First-principles data

Within r2SCAN, orthorhombic PdPtCuAl (No. 69) is found to have a DOS within ~0.4 eV of EF of 0.250 states/eV per atom, a Voigt–Reuss–Hill shear modulus of 66.09 GPa, a Young's modulus E in the Hill approximation of 178.2 GPa, a mixing energy relative to Pt2CuAl and Pd2CuAl in the Pmmm structure of -14.58 meV atom⁻¹, a ν_VRH of 0.348 and a polycrystalline longitudinal sound velocity of 4.874 km s⁻¹.
Within r2SCAN, rhombohedral Ta5Ga2C3 (No. 166) is found to have a DOS within ~0.4 eV of EF of 0.256 states/eV per atom.
Within r2SCAN, La4InGa3O12 (P-1) is found to have a ΔHf of -2.96 eV per atom.
Within rVV10, Mn3CoNi4Al8 (I4/mmm) is found to have a net magnetic moment μ of 0.30 μB/atom.
Within HISS, a (1 1 0)-oriented surface of monoclinic Sr3Cu4Al2 (No. 12) (16.0 Å thick) is found to have a DOS within ~0.2 eV of EF of 0.496 states/eV per atom.
Within rev-vdW-DF2, orthorhombic HfTl2Ga (No. 69) is found to have a DOS within ~0.4 eV of EF of 0.390 states/eV per atom.
Within B3LYP, a neutral missing phosphorus atom (V_P) in orthorhombic InAlPAs (No. 24) (simulation box of 32 atoms) (remark: doubtful) is found to have a theoretical widest DOS gap near the Fermi level EF of 0.841 eV, a net spin magnetisation per cell of 0.500 μ_B and a largest on-site spin moment of 0.041 μ_B.
Within HISS, the (100) surface of RbAu2AsS4 (I222) (9.3 Å film) is found to have a theoretical bandgap of 2.55 eV.
Within MS0, the (100) surface of KAg2PSe4 (I-42m) (3.4 Å film) is found to have an E_vac − E_CBM of 3.07 eV.
delafossite silver indium oxide (No. 166) was studied in r2SCAN, where its bulk modulus B equals 127 GPa.
A (1 0 0)-oriented surface of tetragonal GdCu2Ge2 (No. 139) (8.1 Å thick) was studied in PET-OMat-S (machine-learned potential), where its surface energy γ equals 1.30 J m-2.
Within SevenNet-l3i5 (machine-learned potential), a chlorine substitutional on selenium (Cl_Se) (site 1 of 3) in rhombohedral La8Ge3Se5 (No. 166) (1 out of 10) is found to have a substitution energy of 0.39 eV.